Computed values

* AgMgSr4 in P21/m, monoclinic: r²SCAN average Sr Bader charge 1.04 e, average Mg Bader charge -2.05 e, average Ag Bader charge -2.10 e
* LaMgPt2Ge2 in P-3m1: r²SCAN average La Bader charge 1.65 e, average Mg Bader charge 1.64 e, average Pt Bader charge -1.50 e, average Ge Bader charge -0.15 e
* Br8CaPbSr2 in P2/m, monoclinic: r²SCAN+rVV10 average Sr Bader charge 1.60 e, average Ca Bader charge 1.58 e, average Pb Bader charge 1.24 e, average Br Bader charge -0.75 e
* Ag3NbS4 in Pmn21, orthorhombic: r²SCAN average Ag Bader charge 0.48 e, average Nb Bader charge 1.92 e, average S Bader charge -0.84 e
* YCuTe2 in Pnma: r²SCAN+rVV10 average Y Bader charge 1.82 e, average Cu Bader charge 0.17 e, average Te Bader charge -0.99 e
* PdAu4Sn in C2/m: r²SCAN average Pd Bader charge -0.05 e, average Au Bader charge -0.21 e, average Sn Bader charge 0.89 e
* AgBa6I3Te2 in C2/m, monoclinic: r²SCAN+rVV10 average Ag Bader charge -1.85 e, average Ba Bader charge 1.27 e, average Te Bader charge -1.50 e, average I Bader charge -0.92 e
* Ca2MgPtO6 in P21/c: r²SCAN average Ca Bader charge 1.61 e, average Mg Bader charge 1.76 e, average Pt Bader charge 1.95 e, average O Bader charge -1.15 e
* GaMgPd4Sc2 in P4/mmm, tetragonal: r²SCAN average Sc Bader charge 1.63 e, average Mg Bader charge 1.56 e, average Pd Bader charge -1.26 e, average Ga Bader charge 0.22 e
* BaGe2Ni3 in C2/m, monoclinic: r²SCAN average Ba Bader charge 1.21 e, average Ni Bader charge -0.16 e, average Ge Bader charge -0.36 e
* LaAu6Al4 in P-6m2: r²SCAN average La Bader charge 1.63 e, average Au Bader charge -1.40 e, average Al Bader charge 1.70 e
* Bi2O7Y2 in Fd-3m, cubic: r²SCAN average Y Bader charge 2.29 e, average Bi Bader charge 2.20 e, average O Bader charge -1.28 e
* Ru3ScZr2 in P-3m1, trigonal: r²SCAN average Sc Bader charge 1.53 e, average Zr Bader charge 1.54 e, average Ru Bader charge -1.54 e
* CuMn3Pd4 in Fmmm, orthorhombic: r²SCAN average Mn Bader charge 0.83 e, average Pd Bader charge -0.65 e, average Cu Bader charge 0.09 e
* Fe2Pd3Pt3 in Pmmm: r²SCAN average Fe Bader charge 0.96 e, average Pd Bader charge -0.14 e, average Pt Bader charge -0.50 e
* Al11Mg17Mn in Cm, monoclinic: r²SCAN average Mg Bader charge 1.37 e, average Mn Bader charge -2.47 e, average Al Bader charge -1.89 e
* AgBr3Li in Cc, monoclinic: r²SCAN+rVV10 average Li Bader charge 0.91 e, average Ag Bader charge 0.66 e, average Br Bader charge -0.52 e
* LaLiSr2Te4 in P2/m, monoclinic: r²SCAN+rVV10 average Li Bader charge 0.92 e, average Sr Bader charge 1.47 e, average La Bader charge 1.76 e, average Te Bader charge -1.40 e
* Ba3InRh3 in Cmcm, orthorhombic: r²SCAN average Ba Bader charge 1.09 e, average Rh Bader charge -1.09 e, average In Bader charge -0.02 e
* Ir4NiY5 in P4/mmm, tetragonal: r²SCAN average Y Bader charge 1.66 e, average Ni Bader charge -1.33 e, average Ir Bader charge -1.74 e
* CdPt2Si in Pmmn, orthorhombic: r²SCAN average Pt Bader charge -1.06 e, average Cd Bader charge 0.54 e, average Si Bader charge 1.58 e
* Ag14AuPt in Amm2, orthorhombic: r²SCAN average Pt Bader charge -0.45 e, average Ag Bader charge 0.05 e, average Au Bader charge -0.28 e
* CuLa3Ru in C2/m, monoclinic: r²SCAN average La Bader charge 0.94 e, average Ru Bader charge -1.66 e, average Cu Bader charge -1.17 e
* K2Pa2Te5 in Cmce, orthorhombic: r²SCAN+rVV10 average K Bader charge 0.80 e, average Pa Bader charge 1.81 e, average Te Bader charge -1.04 e
* LaRu2SbN in Cmcm: r²SCAN average La Bader charge 1.64 e, average Ru Bader charge -0.17 e, average Sb Bader charge -0.06 e, average N Bader charge -1.23 e
* Nb4RhV3 in P4/mmm, tetragonal: r²SCAN average Nb Bader charge 0.23 e, average V Bader charge 0.23 e, average Rh Bader charge -1.62 e
* AuPt2W in P4/mmm, tetragonal: r²SCAN average W Bader charge 1.11 e, average Pt Bader charge -0.52 e, average Au Bader charge -0.08 e
* O18Ra2Ru7 in P-1, triclinic: r²SCAN average Ra Bader charge 1.72 e, average Ru Bader charge 2.00 e, average O Bader charge -0.97 e
* AgO5PTi in C2/c, monoclinic: r²SCAN average Ag Bader charge 0.76 e, average Ti Bader charge 2.41 e, average P Bader charge 3.88 e, average O Bader charge -1.41 e
* Pt4Cu7 in P-1: r²SCAN average Pt Bader charge -0.48 e, average Cu Bader charge 0.28 e
* Os3Ru3W2 in Pm, monoclinic: r²SCAN average W Bader charge 0.98 e, average Ru Bader charge -0.23 e, average Os Bader charge -0.43 e
* BrCl4RbSn2 in I4/mcm, tetragonal: r²SCAN+rVV10 average Rb Bader charge 0.87 e, average Sn Bader charge 1.29 e, average Br Bader charge -0.64 e, average Cl Bader charge -0.70 e